HSE06 on r2SCAN geometries gives an O atom (bonded to 3 Ga and 1 Zn; 3.14 Å from the defect) at an O vacancy holding one H (charge +1; as H on metal; the missing O was bonded to 1 In and 3 Zn; nearest metals Zn at 1.9 Å, Zn at 1.9 Å, Zn at 2.3 Å, In at 2.4 Å and Ga at 3.6 Å) in InGaZnO₄ (amorphous, quench rate = 270 K/ps) (remark: such values missed their lab check; a learned potential made the glass) a ¹⁷O quadrupole coupling constant (C_Q) of -3.07 MHz.
DFT (r2SCAN) predicts that an O atom (bonded to 2 In and 1 Zn; 3.91 Å from the defect) at interstitial H (charge +1; as a hydroxyl; nearest metals In at 2.5 Å, Zn at 2.7 Å, In at 2.8 Å, Ga at 2.9 Å and In at 3.1 Å) in amorphous oxide with a metal composition of In:Ga:Zn = 2:1:2 (remark: such values missed their lab check; a learned potential made the glass) has a ¹⁷O quadrupole coupling constant (C_Q) of 3.25 MHz and an electric field gradient asymmetry parameter of 0.60.